{"formula": "MnAcGe", "sg": "P4/nmm", "xc": "PBEsol with spin-orbit coupling, self-consistent", "K (self-consistent PBEsol+SOC) [MJ/m³]": 5.79, "MCA energy per magnetic atom in PBEsol with self-consistent spin-orbit coupling [meV]": 2.729}